{"compound": "triclinic LiSiH6I", "space_group": "#1", "method": "r²SCAN+rVV10", "first-neighbor distance r(H–H) [Å]": 0.75, "NN Si–H separation [Å]": 1.48, "NN Li–H separation [Å]": 2.11, "NN Li–I separation [Å]": 2.69}
{"compound": "orthorhombic GeSe", "space_group": "#44", "method": "r²SCAN+rVV10", "NN Ge–Se separation [Å]": 2.53}